| Crystal | Space group | System | Method | Remark | Result | measured |
|---|---|---|---|---|---|---|
| Ag8 Au1 Pt2 (001) surface | C2/m, no. 12 | 12.2 Å thick layer | HSEsol | doubtful: it includes the strain energy of another functional's geometry | surface energy per unit area 1.53 J/m² | - |
| CuPSe | Pnma | (001) surface, 8.0 Å film | r2SCAN+SOC | - | computed band-gap energy 0.00 eV | - |
| TlCrVI6 | P312 | - | hybrid DFT (HSE06) | - | harmonic mean of the directional hole effective masses 2.000 m_0; maximum local spin moment 3.250 μ_B | - |
| Ru3 Sc1 Ti2 | P4/mmm, no. 123 | neutral Ti on the Ru site (next to 6 Ru, 4 Sc and 4 Ti), 54-atom supercell, elemental reference states | hybrid DFT (HSE06) | doubtful: it includes the strain energy of another functional's geometry | formation energy 2.41 eV | - |
| Au | R-3m | (0001) surface, 7.1 Å film | rev-vdW-DF2 | doubtful: it includes the strain energy of another functional's geometry | surface energy per unit area 1.05 J/m² | Au (fcc, Fm-3m): mean surface energy = 1.4 J/m² |
| Pd4 Sc5 Zn1 (110) surface | P4/mmm, no. 123 | 4.6 Å thick layer | DFT-PBEsol | - | density of electronic states g(E) within roughly 0.2 eV on either side of the Fermi level 0.892 states/eV per atom | - |
| Sc2ZrGa2 | P4/mbm | (101) surface, 12.3 Å film | hybrid DFT (HSE06) | - | computed band-gap energy 0.00 eV | - |
| Al4 Co1 Ni1 Pt4 Ti2 | Cm, no. 8 | - | HSEsol | doubtful: it includes the strain energy of another functional's geometry | ΔH_mix relative to TiCoPt2Al2 (Amm2) and TiNiPt2Al2 (Amm2) 0.516 meV per atom | - |